| Crystal | System | Method | Remark | Result |
|---|---|---|---|---|
| the gas-phase ion-pair formation e⁻ + TaMe5 → TaMe4⁺ + CH3⁻ + e⁻ | - | CCSD(T)//ωB97X-D3(BJ) | not checked against measurements | minimum energy thermochemically required for the reaction at 0 K 8.10 eV |
| gaseous Co(OH)2 | name: dihydroxocobalt | ωB97M-V//ωB97X-D3(BJ) | - | Co(3d) character of the attached electron's orbital at the anion's equilibrium geometry 93 %; excess-electron orbital RMS radius (optimised anion) 0.9 angstrom |
| gas-phase reaction TaCl4(NHiPr) → TaCl4(NH2) + propene | - | transition-state theory on CCSD(T)//PBE0-D3(BJ) | not checked against measurements | log10(k∞/s⁻¹) at 200 °C -12.3; log10(k∞/s⁻¹) at 300 °C -7.6; log10(k∞/s⁻¹) at 400 °C -4.4 |
| 180° domain wall on the (10-10) plane in wurtzite AgI | the zigzag inversion boundary IDB*, at -3% biaxial strain across the polar axis | r2SCAN+rVV10 | this method missed its lab check | domain-wall expansion (wall-normal) -40 pm |